* 10% GaSb-alloyed AlSb:Zn (N_Zn = 10^19.9 cm⁻³, T<sub>growth</sub> = 500 °C, anion share = 0.55): VASP (PBEsol) log10 of the holes per cm³ 19.90, log10 of the compensating charge per cm³ 14.37, log10 of the solubility per cm³ 20.14, supersaturation -0.0949 eV
* GaSb with Zn impurities at 10^20.1 cm⁻³, grown at 500 °C under conditions corresponding to 0.7 on a scale from anion-poor (0) to anion-rich (1): HSE (33% exact exchange) defect energies in mass action log10 of the holes per cm³ 20.10, log10 of the solubility per cm³ 20.38, supersaturation -0.157 eV
* CuInS<sub>2</sub> with 10^19 lithium dopant atoms per cubic centimetre, synthesized at 850 °C with the anion share set to 1 and the copper share to 1: VASP (PBEsol) log10 of the holes per cm³ 20.62, log10 of the compensating charge per cm³ 17.99, supersaturation -0.827 eV
* ZnTe with Li impurities at 10^15.8 cm⁻³, grown at 700 °C under conditions corresponding to 0.3 on a scale from anion-poor (0) to anion-rich (1): VASP (PBEsol) log10 of the holes per cm³ 17.65, log10 of the solubility per cm³ 20.42, supersaturation -1.04 eV